DFT results

1. Ti$_{2}$MnNiN$_{4}$ (space group Pc): r²SCAN formation enthalpy -1.0 eV/atom
2. orthorhombic MoCuSi$_{2}$ (space group Immm, #71): r²SCAN formation enthalpy 0.0 eV/atom
3. rhombohedral PtWCl$_{6}$ (space group R$\bar{3}$, #148): r2SCAN+rVV10 formation enthalpy -0.9 eV/atom
4. orthorhombic PtIrBr$_{7}$ (space group Fddd, #70): r2SCAN+rVV10 formation enthalpy -0.3 eV/atom
5. monoclinic ScTi$_{3}$N$_{5}$ (space group Cm, #8): r²SCAN formation enthalpy -1.8 eV/atom
6. monoclinic Sn$_{3}$O$_{2}$ (space group P2$_{1}$/c, #14): r2SCAN+rVV10 formation enthalpy -1.1 eV/atom
7. spinel Co$_{3}$Se$_{4}$ (space group Fd$\bar{3}$m, #227): r²SCAN formation enthalpy -0.3 eV/atom; vs expt.: Co0.75Se (alloy): formation enthalpy = -54.5 kJ/mol (298.15 K, recalculated from high-temperature measurements)
8. BiVSiO6 (space group Pc): r2SCAN+rVV10 formation enthalpy -2.4 eV/atom
9. tetragonal CuFeO$_{2}$ (space group P4$_{1}$2$_{1}$2, #92): HSE formation enthalpy -1.2 eV/atom; vs expt.: CuFeO2 (R-3m): formation enthalpy = -1.38 eV/atom (single crystal, 298 K)
10. Co5AlSi2 (space group Immm): r²SCAN formation enthalpy -0.3 eV/atom
11. polar orthorhombic ZrO$_{2}$: r²SCAN formation enthalpy -3.7 eV/atom; vs expt.: ZrO2 (phase not stated): formation enthalpy = -1100.6 kJ/mol (298 K)
12. monoclinic Ba$_{8}$In$_{6}$O$_{17}$ (space group C2/m, #12): r²SCAN formation enthalpy -2.3 eV/atom
13. monoclinic Mn$_{2}$Ni$_{3}$Ga (space group C2/m, #12): r²SCAN formation enthalpy -0.3 eV/atom
14. CoHf2Se6 (space group P-3m1): r2SCAN+rVV10 formation enthalpy -1.1 eV/atom
15. monoclinic Sc$_{4}$Si (space group C2/c, #15): r²SCAN formation enthalpy -0.4 eV/atom
16. rhombohedral YAuO$_{2}$ (space group R$\bar{3}$m, #166): r²SCAN formation enthalpy -2.4 eV/atom
17. orthorhombic Mo$_{2}$Re$_{2}$H$_{3}$ (space group Pbam, #55): r²SCAN formation enthalpy 0.1 eV/atom
18. LaMnRhO4 (space group P-1): r2SCAN+U formation enthalpy -2.3 eV/atom
19. CuWO3F2 (space group P21/m): r2SCAN+U+rVV10 formation enthalpy -2.1 eV/atom
20. Sr2TeO5 (space group C2/c): r²SCAN formation enthalpy -2.3 eV/atom
21. trigonal AgZn$_{2}$InSe$_{4}$ (space group P3m1, #156): r2SCAN+rVV10 formation enthalpy -0.6 eV/atom
22. tetragonal Cu(OH)Br (space group I4/mmm, #139): r2SCAN+rVV10 formation enthalpy -0.5 eV/atom
23. Cr6B (space group R-3m): r²SCAN formation enthalpy 0.1 eV/atom
24. SO (space group I4): r2SCAN+rVV10 formation enthalpy -0.8 eV/atom
25. trigonal Co$_{4}$Rh$_{5}$Pt (space group P$\bar{3}$m1, #164): r²SCAN formation enthalpy 0.0 eV/atom
26. RhRu2O6 (space group C2/m): r²SCAN formation enthalpy -1.1 eV/atom
27. cubic Pd$_{3}$Se$_{4}$ (space group Fd$\bar{3}$m, #227): r²SCAN formation enthalpy -0.3 eV/atom
28. CaGeP2 (space group I-42d): r²SCAN formation enthalpy -0.6 eV/atom
29. tetragonal In$_{2}$Al (space group P4/nmm, #129): r²SCAN formation enthalpy 0.0 eV/atom
30. MgPdInSb3 (space group P3m1): r2SCAN+rVV10 formation enthalpy -0.3 eV/atom
31. alpha-PbO2-type SnO$_{2}$, no spin: r2SCAN+U+rVV10 formation enthalpy -2.0 eV/atom; vs expt.: SnO2 (cassiterite, P42/mnm): formation enthalpy = -581 kJ/mol (298 K)
32. tetragonal Mn$_{2}$InTiTe$_{5}$ (space group P4/mmm, #123): r2SCAN+rVV10 formation enthalpy -0.3 eV/atom